DFT results

Formula & Space group & Case & Functional & Remark & Isotropic ²⁹Si hyperfine coupling a [MHz] & Axial ²⁹Si hyperfine coupling b (A∥ = a + 2b) [MHz] \\
\hline
β-silicon nitride & - & aluminum-for-silicon substitution complexed with an interstitial oxygen atom (Al_Si–O_i), charge +1, spin 1, about C1 symmetry, nucleus: Si with 4 N at 1.71 to 1.77 Å, 1.77 Å from the atom with the most spin & r2SCAN on HSE06 geometries & the isotropic part lacks core polarization & 10.4 & -0.02 \\
silicon (Si) & - & interstitial calcium atom (Ca_i), charge +1, spin 1/2, about C3v symmetry, nucleus: Si with 4 Si at 2.35 to 2.36 Å, 5.98 Å from the atom with the most spin, mean of 3 alike & hybrid DFT (HSE06) & probably depends on the cell's size; the isotropic part lacks core polarization & -24.7 & -0.35 \\
α-quartz silica & - & boron-for-silicon substitution complexed with an interstitial hydrogen atom (B_Si–H_i), charge +1, spin 1/2, about C1 symmetry, nucleus: Si with 4 O at 1.59 to 1.71 Å, 1.71 Å from the atom with the most spin & DD-PBE0 on HSE06 geometries & HSE06, which gave the structure, may spread the hole too far; the isotropic part lacks core polarization & 23.1 & -0.50 \\
4H-SiC & P63mc & vacancy of C next to a vacancy of Si, 4H polytype, charge -1, spin 1/2, on the quasi-cubic site of C and the quasi-cubic site of Si, about Cs symmetry, nucleus: Si with 4 C at 1.81 to 1.91 Å, 3.67 Å from the atom with the most spin, mean of 2 alike & PBEsol on HSE06 geometries & a mean over unlike nuclei or directions; the isotropic part lacks core polarization & 5.76 & -0.16 \\